DFT results

r²SCAN gives the (110) PdSn2 surface in Fm-3m an E_surf of 0.65 J/m^2.
r²SCAN gives Nd2Ni2Al in Immm a formation enthalpy of -0.42 eV atom⁻¹.
r²SCAN predicts that the (021) surface of K2HgCd2Te4 in Ibam has an E_surf of 0.21 J/m^2.
HSE predicts that Li3CaLuSiN4 in P2_1/m has a calculated band gap of 3.27 eV.